Calculated properties

A neutral Nb vacancy defect (Va_Nb) (next to 12 Nb and 2 V) in Nb7V (I4/mmm, no. 139) (32-atom supercell, V-rich conditions) was studied in vdW-DF2 (remark: doubtful: it includes the strain energy of another functional's geometry), where its formation energy equals 1.96 eV.
Within HSE06, a neutral Sn-on-S antisite (Sn_S) (site 3 of 3) in Pb4SnS3Se2 (Imm2, no. 44) (30-atom supercell, referenced to the pure elements) (remark: doubtful: it includes the strain energy of another functional's geometry) is found to have a formation energy of 3.13 eV.
A neutral Ni vacancy defect (Vac_Ni) (14-fold site) in IrCoNi2Al4 (I4mm, no. 107) (32-atom supercell, referenced to the pure elements) was studied in r2SCAN, where its formation energy equals 0.56 eV.
Within r2SCAN, a neutral Al vacancy defect (Vac_Al) (10-fold site) in CaFe4Al8 (I4/mmm, no. 139) (26-atom supercell, referenced to the pure elements) is found to have a formation energy of 2.48 eV.
Within MACE-MPA-0 (machine-learned potential), a neutral Nb vacancy defect (Vac_Nb) in NbW (P4/nmm, no. 129) (32-atom supercell, W-rich conditions) is found to have a formation energy of 3.53 eV.
Within HSE06, a neutral F interstitial defect (F_i) in RbBeCl3 (Cmc21, no. 36) (30-atom supercell, referenced to the pure elements) (remark: doubtful: it includes the strain energy of another functional's geometry) is found to have a formation energy of -1.06 eV.
A neutral Si vacancy defect (Vac_Si) (site 1 of 3) in Ru6GeSi5 (Pmmm, no. 47) (24-atom supercell, referenced to the pure elements) was studied in PET-OMat-S (machine-learned potential), where its formation energy equals 1.63 eV.
A neutral P vacancy defect (Vac_P) in SrAuP (Pmmm, no. 47) (24-atom supercell, referenced to the pure elements) was studied in PET-OMAD-S (machine-learned potential), where its formation energy equals 1.65 eV.
A neutral O interstitial in Ta2W2VC5 (I4/mmm) (50-atom cell, from the pure elements) was studied in PBEsol, where its formation energy equals 2.79 eV.
Within PBEsol, a neutral As vacancy defect (Vac_As) in Hf6PdAs2 (P31m, no. 157) (27-atom supercell, referenced to the pure elements) is found to have a formation energy of 4.68 eV.
Within BEEF-vdW, a neutral Ti vacancy defect (Vac_Ti) (next to 10 Si, 2 Ti and 2 W) in Ti3WGeSi7 (P2, no. 3) (36-atom supercell, referenced to the pure elements) (remark: doubtful: it includes the strain energy of another functional's geometry) is found to have a formation energy of 3.64 eV.
Within HSE06, a neutral H interstitial in Co5Pt7 (Cm) (36-atom cell, Pt-rich) (remark: doubtful: it includes the strain energy of another functional's geometry) is found to have a formation energy of 0.13 eV.
A neutral Cu-on-Y antisite (Cu_Y) in Mg3Y3CuGe2 (P-62m, no. 189) (27-atom supercell, referenced to the pure elements) was studied in HSE06 (remark: doubtful: it includes the strain energy of another functional's geometry), where its formation energy equals 2.73 eV.
Within OFR2, a neutral Ge-on-Ag antisite (Ge_Ag) in Pd6Ag2Ge (P-62m, no. 189) (27-atom supercell, referenced to the pure elements) (remark: doubtful: it includes the strain energy of another functional's geometry) is found to have a formation energy of -1.25 eV.
Within r2SCAN, a neutral Li vacancy defect (Vac_Li) (4-fold site) in Cs2Li2TiO4 (P-1, no. 2) (36-atom supercell, referenced to the pure elements) is found to have a formation energy of 4.57 eV.
Within r2SCAN, a neutral O interstitial defect (O_i) in Li2CrCl4 (C2/c, no. 15) (28-atom supercell, referenced to the pure elements) (remark: not the ground state) is found to have a formation energy of -0.52 eV.